Simulation summary

At the r2SCANh level, Nb6I13F in No. 41 shows a total magnetic moment per atom of 0.00 μB/atom.